Simulation summary

Task: estimate the GGA-PBEsol result for the (100) facet of tetragonal zirconium copper silicide ZrCuSi₂ (P4/nmm) (7.4 Å thick film).
Answer: surface energy γ 2.13 J m-2

Q: What does PET-OMat-S (machine-learned potential) give for the (010) surface of HfTiSi2 (P21/m) (7.4 Å film)?
A: The surface energy γ is 1.84 J m-2.

When SiO2 (quartz, P3121) is measured, the mean surface energy is 0.78 J/m² (powder).
Task: estimate the SevenNet-l3i5+D3(BJ) (machine-learned potential) result for the (0001) surface of α-quartz SiO2 (P3221) (12.7 Å film).
Answer: surface energy γ 2.40 J m-2

Task: estimate the GGA-PBE result for the (112̄0) facet of WC-type molybdenum mononitride (5.7 Å thick film).
Answer: surface energy γ 1.82 J m-2

Task: estimate the r2SCAN+rVV10 result for the (112̄0) facet of rhombohedral InBP₂ (R3m) (5.4 Å thick film) (remark: doubtful: it includes the strain energy of another functional's geometry).
Answer: surface energy γ 0.37 J m-2

Q: What does r²SCAN give for the (001) facet of scheelite-type silver(I) perrhenate (5.8 Å thick film)?
A: The surface energy γ is 0.27 J m-2.

Q: What does r²SCAN give for the (101̄0) facet of trigonal cobalt platinum silicide Co₂PtSi₆ (P3̄m1) (13.2 Å thick film) (remark: doubtful: it includes the strain energy of another functional's geometry)?
A: The surface energy γ is 1.78 J m-2.

Q: What does LDA give for the (110) facet of orthorhombic yttrium aluminum silicide YAlSi (Cmcm) (7.5 Å thick film) (remark: doubtful: it includes the strain energy of another functional's geometry)?
A: The surface energy γ is 1.73 J m-2.

Task: estimate the PBE+D3(BJ) result for the (112̄0) facet of rhombohedral Si₂CGe (R3m) (6.8 Å thick film) (remark: doubtful: it includes the strain energy of another functional's geometry).
Answer: surface energy γ 0.74 J m-2

Task: estimate the revPBE result for the (010) surface of CsPbBr3 (Pnma) (6.7 Å film) (remark: doubtful: it includes the strain energy of another functional's geometry).
Answer: surface energy γ 0.02 J m-2

Task: estimate the PET-MAD-S 1.6 (machine-learned potential) result for the (100) surface of AgAl5 (C2/m) (7.1 Å film).
Answer: surface energy γ 1.02 J m-2

Task: estimate the r2SCAN+rVV10 result for the (11-20) surface of 2H-CuInO2 (P63/mmc) (5.0 Å film).
Answer: surface energy γ 1.26 J m-2

Q: What does GGA-PBEsol give for the (001) facet of B20 ruthenium monosilicide (9.5 Å thick film) (remark: doubtful: it includes the strain energy of another functional's geometry)?
A: The surface energy γ is 2.40 J m-2.

When Cu (Fm-3m) is measured, the mean surface energy is 1.75 J/m² (in ultra high vacuum or helium).
Q: What does MACE-MPA-0 (machine-learned potential) give for the (0001) facet of hcp copper (P6₃/mmc) (8.3 Å thick film)?
A: The surface energy γ is 1.21 J m-2.

Task: estimate the r2SCAN+D3(BJ) result for the (001) facet of rocksalt barium monoselenide (13.3 Å thick film).
Answer: surface energy γ 0.43 J m-2

Q: What does GGA-PBE give for the (110) surface of FeCoNi2 (Pmm2) (6.1 Å film)?
A: The surface energy γ is 1.98 J m-2.

Q: What does PET-MAD-S 1.6 (machine-learned potential) give for the (112̄0) facet of hexagonal Sr-Ga-Al compound SrGaAl (P6̄m2) (10.9 Å thick film)?
A: The surface energy γ is 1.12 J m-2.

Task: estimate the CHGNet 0.3.0 (machine-learned potential) result for the (010) facet of monoclinic lanthanum yttrium oxide LaY₃O₆ (Cm) (3.7 Å thick film).
Answer: surface energy γ 0.86 J m-2

Q: What does MACE-MPA-0 (machine-learned potential) give for the (110) facet of cubic Ti-Co-Mn compound TiCo₂Mn (Fm3̄m) (6.0 Å thick film)?
A: The surface energy γ is 2.01 J m-2.

Q: What does GGA-PBE give for the (11-20) surface of hexagonal LiO (P63/mmc) (7.9 Å film)?
A: The surface energy γ is 0.85 J m-2.

Q: What does GGA-PBEsol give for the (112̄0) facet of rhombohedral ordered Mg₀.₅Zn₀.₅Se (R3m) (8.2 Å thick film)?
A: The surface energy γ is 0.43 J m-2.

Q: What does GGA-PBE give for the (001) surface of Mg2Zn (C2/c) (5.0 Å film)?
A: The surface energy γ is 0.59 J m-2.

Task: estimate the LDA result for the (101̄0) facet of trigonal manganese iron telluride MnFeTe₂ (P3̄m1) (3.6 Å thick film) (remark: doubtful: it includes the strain energy of another functional's geometry).
Answer: surface energy γ 0.92 J m-2

Task: estimate the LDA result for the (100) surface of MgW (Cmmm) (6.7 Å film) (remark: doubtful: it includes the strain energy of another functional's geometry).
Answer: surface energy γ 2.20 J m-2